HSE06 run on AgInMnS3 in P1, no. 1 finished: net moment = 0.0 μB per atom
HSE06 run on CuGdGe2Mn in I-4m2, no. 119 finished: net moment = 2.2 μB per atom
PBEsol run on Au2Ti in I4/mmm, no. 139 (remark: doubtful: it relaxed to a cell whose proportions differ from the given one's by over 8%) finished: net moment = 0.1 μB per atom
LDA run on Se2Te2VW in P-6m2, no. 187 finished: net moment = 0.0 μB per atom
M06-SX run on BaMn2PAs in I4mm finished: net moment = 1.6 μB per atom
r²SCAN+D3(BJ) run on V3GeS8 in Immm finished: net moment = 0.3 μB per atom
WC run on AuIrSc4 in P4/mmm, no. 123 (remark: doubtful: a missing or small moment may come from starting with too little spin, or none) finished: net moment = 0.0 μB per atom
HSEsol run on O12Ti6W in R-3, no. 148 finished: net moment = 0.3 μB per atom
HSE06 run on Heusler Co2GaMn in Fm-3m, no. 225, uniaxial strain ∥ [110]: +1.6%, transverse dimensions constant finished: net moment = 1.9 μB per atom [experiment: unstrained Co2GaMn (cubic Heusler, Fm-3m): saturation moment per atom = 1.01 μB]
r²SCAN+SOC run on MnPtRhSc in F-43m, no. 216 finished: net moment = 1.2 μB per atom
LAK run on Pt3V in Pm-3m, no. 221, +2% uniaxial deformation along [111] (remark: doubtful) finished: net moment = 0.4 μB per atom [experiment: unstrained Pt3V (Cu3Au type, Pm-3m): saturation moment per atom = 0.0253 μB (atomically ordered)]
PBEsol run on Gd3OTi in P-4m2, no. 115, cell parameters taken from Gd3ZrO (remark: doubtful) finished: net moment = 0.0 μB per atom
PBEsol run on MgTaCo2 in P4/mmm, +1.6% biaxial strain in the (001) plane, other dimensions held finished: net moment = 0.1 μB per atom
v2-sregTM run on Bi2BrO4Tm in P4/mmm, no. 123, (001)-plane biaxial strain: -1.5% finished: net moment = 0.2 μB per atom
PBEsol+SOC run on CrIr3 in Pm-3m, no. 221 finished: net moment = 0.3 μB per atom
HSE06 run on Ni3Zn in Pm-3m, no. 221 finished: net moment = 0.4 μB per atom